Simulation summary

α-cristobalite SiO2(101) with 4.9 Q3 silanols (single Si-OH) per nm², reaction O-Zr(NMe2)3* + O3 → O-Zr(NMe2)2(NMeCH2-OOOH)* (oxidant's insertion; following O-H* + Zr(NMe2)4 → O-Zr(NMe2)3* + HNMe2; the grafted Zr is bonded to one O and one OH of the surface), surface cell area 1.63 nm² by r2SCAN+rVV10 (remark: not checked against measurements; a higher saddle may lie on the way; a lower path may exist; a spin crossing wasn't calculated; an electron probably moves on adsorption; its electronic state is in doubt; one determinant describes ozone poorly; other bonds change too; the starting surface has a lower form; the surface has already gained unpaired spins) → surface reaction barrier from the adsorbed reactant, E_act 1.24 eV